Computed values

crystal	symmetry	case	theory	work function [eV]
MoNiPd	Pmmn	(031) surface, no spin	DFT (r2SCAN)	4.88